Formula, System, Method, Remark, Smallest bond length d(Si–N) [Å], Si-N bond length (max) [Å]
bare (0001) β-Si3N4, "surface Si atom (bonded to 4 N; 0.6 Å below the adsorbate-free surface's top heavy atom) beside reacted SF6 (split into F2S (on N) and 4 × F (on Si)), coverage = 0.67/nm2", r2SCAN+rVV10, "the surface is metastable, as it has a lower form; other products may be lower", 1.70, 1.90